First-principles data

the gas-phase dissociative electron attachment e⁻ + TiCl3(OEt) → TiCl3⁻ + OEt was studied in PBE0-D3(BJ)//ωB97X-D3(BJ) (remark: not checked against measurements; a structure keeps a stray imaginary mode), where its thermodynamic threshold (T = 0 K) equals 1.85 eV. the gas-phase dissociative ionization e⁻ + ScH(NHMe)2 → Sc(NHMe)2⁺ + H + 2 e⁻ was studied in r2SCAN-D4//ωB97X-D3(BJ) (remark: not checked against measurements), where its thermodynamic threshold (T = 0 K) equals 8.46 eV. the gas-phase electron-impact dissociative ionization Ga(OSiH3) + e⁻ → SiH3O⁺ (rearranged) + Ga + 2e⁻ was studied in PBE0-D3(BJ)//ωB97X-D3(BJ) (remark: not checked against measurements), where its thermodynamic threshold (T = 0 K) equals 11.15 eV. the gas-phase dissociative ionization e⁻ + AlMe2(OH) → AlMe2 + OH⁺ + 2 e⁻ was studied in PBE0-D3(BJ)//ωB97X-D3(BJ) (remark: not checked against measurements), where its thermodynamic threshold (T = 0 K) equals 18.32 eV. Within B2GP-PLYP-D3(BJ)//ωB97X-D3(BJ), the reaction GeH3(NiPr2)(g) + e⁻ → GeH2(NiPr2)(g) + H⁻(g) (remark: not checked against measurements) is found to have a thermodynamic threshold (T = 0 K) of 2.74 eV. the gas-phase dissociative ionization e⁻ + GaMe2(Me-amd) → GaMe(Me-amd) + CH3⁺ + 2 e⁻ (Me-amd: N,N'-dimethylacetamidinato) was studied in PBE0-D3(BJ)//ωB97X-D3(BJ) (remark: not checked against measurements), where its thermodynamic threshold (T = 0 K) equals 13.20 eV. Within ωB97M-V//ωB97X-D3(BJ), the gas-phase dissociative ionization e⁻ + MoMeF5 → MoMeF4 + F⁺ + 2 e⁻ (remark: not checked against measurements) is found to have a thermodynamic threshold (T = 0 K) of 20.53 eV. Within PBE0-D3(BJ)//ωB97X-D3(BJ), the gas-phase dissociative electron attachment e⁻ + Hf(CF3)(OMe)3 → Hf(CF3)(OMe)2 + OCH3⁻ (remark: not checked against measurements) is found to have a thermodynamic threshold (T = 0 K) of 3.87 eV. the gas-phase dissociative ionization e⁻ + NEt → H2CN⁺ (rearranged) + CH3 + 2 e⁻ (parent molecule: ethylnitrene) was studied in CCSD(T)//ωB97X-D3(BJ) (remark: not checked against measurements), where its thermodynamic threshold (T = 0 K) equals 8.26 eV. Within PBE0-D3(BJ)//ωB97X-D3(BJ), the gas-phase dissociative electron attachment e⁻ + Se(SiMe3)2 → Se(SiMe3)⁻ + SiMe3 (remark: not checked against measurements) is found to have a thermodynamic threshold (T = 0 K) of 1.13 eV. Within PBE0-D3(BJ)//ωB97X-D3(BJ), the reaction CoCl2(AsH3)(g) + e⁻ → CoCl(AsH3)⁻(g) + Cl(g) (remark: not checked against measurements; a ground state's spin is unsure) is found to have a thermodynamic threshold (T = 0 K) of 3.00 eV. the reaction RuBr(CO)3(g) + e⁻ → Ru(CO)3⁻(g) + Br(g) was studied in PBE0-D3(BJ)//ωB97X-D3(BJ) (remark: not checked against measurements), where its thermodynamic threshold (T = 0 K) equals 1.25 eV. the gas-phase dissociative ionization e⁻ + Mo(tBu)F5 → Mo(tBu)F4 + F⁺ + 2 e⁻ was studied in B2GP-PLYP-D3(BJ)//ωB97X-D3(BJ) (remark: not checked against measurements), where its thermodynamic threshold (T = 0 K) equals 20.69 eV. Within CCSD(T)//ωB97X-D3(BJ), the gas-phase dissociative ionization e⁻ + ZrCl3(OMe) → ZrCl2(OMe) + Cl⁺ + 2 e⁻ (remark: not checked against measurements) is found to have a thermodynamic threshold (T = 0 K) of 17.89 eV. the gas-phase ion-pair formation e⁻ + NiCl2(py) → NiCl2⁻ + pyridine⁺ + e⁻ (py: pyridine) was studied in r2SCAN-D4//ωB97X-D3(BJ) (remark: not checked against measurements), where its thermodynamic threshold (T = 0 K) equals 7.55 eV. the reaction ZrH2Cl(g) + e⁻ → ZrH2(g) + Cl⁻(g) was studied in r2SCAN-D4//ωB97X-D3(BJ) (remark: not checked against measurements; a structure keeps a stray imaginary mode), where its thermodynamic threshold (T = 0 K) equals 1.72 eV.